{"compound": "SrNiIn3", "space_group": "I4mm", "method": "DFT (r2SCAN)", "compression modulus [GPa]": 57}